Calculations on one impact of a neutral 25 eV Kr atom on clean Si(100)-p(2×2) asymmetric-dimer surface after addition of 13.5 F/nm² (incident at 0° to the surface normal, trajectory 0.72 Å from F (height 1.0 Å above the top) and 1.81 Å from Si (depth 0.2 Å below the top), 0 K slab) with PBEsol on r2SCAN geometries (remark: not checked against measurements; a longer run might end differently; one trajectory, not a mean) yield a lasting energy change (of the relaxed slab and whatever left it, at rest, over the untouched slab and the free projectile) of 1.79 eV.

Calculations on one impact of a neutral 35 eV Ar atom on rearranged form of amorphous SiO2 with F (incident along the normal, aimed at a point 0.1 Å from the highest Si atom, on a line that passes 0.89 Å from F 0.8 Å above the top and 0.10 Å from Si 0.4 Å below the top, slab at 0 K) with r2SCAN+rVV10 on r2SCAN geometries (remark: not checked against measurements; one trajectory, not a mean; a learned potential made the glass) yield a lasting energy change (of the relaxed slab and whatever left it, at rest, over the untouched slab and the free projectile) of 3.89 eV.